DFT results

- orthorhombic Sc2ZrSiO4(AsO4)2 [Imma]: r²SCAN mean atomic volume 11.4 A^3/atom
- cubic V6Ni16Si7B [Fm-3m], without spin polarization: r²SCAN mean atomic volume 11.0 A^3/atom
- hexagonal Zr9In4C6 [P6_3/mmc]: r²SCAN mean atomic volume 17.2 A^3/atom
- In14AlSb3As12 [I-4]: HSE06 mean atomic volume 29.2 A^3/atom
- monoclinic FeTaO4 (iron(III) tantalate) [P2/c]: r2SCAN+U mean atomic volume 10.9 A^3/atom
- TiVCoHg [P4/nmm]: r²SCAN mean atomic volume 15.3 A^3/atom
- orthorhombic LiGdSi2N4 [Pca2_1]: r²SCAN mean atomic volume 11.1 A^3/atom
- ScMo4N6 [P-31m]: r²SCAN mean atomic volume 10.7 A^3/atom
- monoclinic Ti2Cr2ZnSi7 [C2/c]: r²SCAN mean atomic volume 13.2 A^3/atom
- cubic IrPd12Cu7Au12 [Pm-3m]: r²SCAN mean atomic volume 15.2 A^3/atom
- monoclinic CaBiZnVO6 [P2_1]: r²SCAN mean atomic volume 11.6 A^3/atom
- half-Heusler LiMgSb: r²SCAN mean atomic volume 24.3 A^3/atom